* boron nitride (F-43m), Zr incorporated on the B sublattice, N_defect = 1e20 cm^-3, charge state +1, free-carrier scattering omitted: HSE06 (partly with r2SCAN force constants) + T-matrix and Boltzmann transport (remark: the same calculation in r2SCAN missed its lab check on dopants that give free carriers; the defect's scattering is probably a little low; from a small supercell, whose images affect the defect strongly) mean defect-induced phonon scattering rate at 3 THz 9.1 ns⁻¹, mean defect-induced phonon scattering rate at 4 THz 380 ns⁻¹, mean defect-induced phonon scattering rate at 6 THz 100 ns⁻¹, mean defect-induced phonon scattering rate at 8 THz 68 ns⁻¹, mean defect-induced phonon scattering rate at 12 THz 110 ns⁻¹, mean defect-induced phonon scattering rate at 16 THz 130 ns⁻¹
* the gas-phase reaction AlMe(NH2)2 → AlMe(NH2) + NH2: CCSD(T)//PBE0-D3(BJ) (remark: not checked against measurements) bond dissociation enthalpy at 298 K 449.8 kJ mol⁻¹
* c-indium oxide, W–O complex (W_In–O_i), charge +1, on the In site with 6 O at 2.13 to 2.23 Å, atom: O with 1 W at 1.84 Å, 2 In at 2.20 to 2.32 Å and 2 O at 2.32 to 2.39 Å, part of the defect: r²SCAN ground-state q_Bader(O) -1.09 e, defect-induced change in the Bader charge on oxygen 0.20 e
* wurtzite gallium nitride, Fe incorporated on the Ga sublattice, chemical potentials referenced to the elemental phases: HSE06 (remark: a hybrid suits this metal reservoir poorly; not checked against measurements) defect formation energy at mid-gap 1.12 eV, lowest-formation-energy charge state at midgap 0.00 e, formation energy (charge +1, Fermi level at VBM) 1.10 eV, formation energy (charge 0, Fermi level at VBM) 1.12 eV, formation energy (charge -1, Fermi level at VBM) 3.84 eV